Calculated properties

hybrid DFT (HSE06) gives aluminum vanadate in P2/c, No. 13 (remark: without LO-TO splitting) a highest Γ-point phonon frequency of 884 cm^-1.
DFT (r2SCAN) predicts that In4Cu2Ni in R-3m, No. 166 (keeping the NiAu2In4 lattice) (remark: without LO-TO splitting) has a highest Γ-point phonon frequency of 187 cm^-1.